{"formula": "cubic ZrO₂ (111)/orthorhombic Zn₂SnO₄ (101) [spinel (111)] heterostructure", "xc": "r2SCAN+rVV10 with HSE06 band edges", "valence band discontinuity ΔE_v (positive if higher in ZrO₂) [eV]": -2.50, "conduction band discontinuity ΔE_c (positive if higher in ZrO₂) [eV]": -0.316}
{"formula": "tetragonal TaRu (111) on top of tetragonal BaTe₂ (101)", "xc": "r2SCAN+rVV10 with HSE06 band edges", "remark": "this method failed a lab check: a barrier's change between two metals on one substrate", "n-type SBH [eV]": 1.18, "p-type SBH [eV]": -0.100}